According to vdW-DF-C09, PbS2Zn (P-6m2) (remark: doubtful: the gap is so narrow that the bands may be inverted) has a mean electron mass of 0.20 electron masses.

According to DFT-PBEsol, a two-dimensional crystal of Ge5P6Si (+1.2% in-plane biaxial strain) (remark: doubtful: the k-points may have missed a band edge, or a crossing of bands) has a mean electron mass of 0.27 electron masses.

At the PW91 level, Li2NbBiO6 (R3) shows a mean electron mass of 0.68 electron masses.

At the DFT-r2SCAN level, H4NF (P63mc) (-1% biaxial strain in the (0001) plane) shows a mean electron mass of 0.63 electron masses.